Ta2Nb2CN (space group P3m1), +2% biaxial strain in the (0001) plane by r²SCAN → length of lattice vector a 3.179 Å, unit cell dimension c 9.655 Å, mass density 11.28 g/cc, average distance from each atom to its closest neighbor 2.193 Å, distance from tantalum to the closest atom in its first coordination shell 2.173 Å, maximum first-shell bond length around tantalum 2.200 Å
tetragonal Pt1 Ru1 W2 (space group P4/mmm) by r²SCAN → length of lattice vector a 3.899 Å, unit cell dimension c 3.930 Å, mass density 18.45 g/cc, average distance from each atom to its closest neighbor 2.757 Å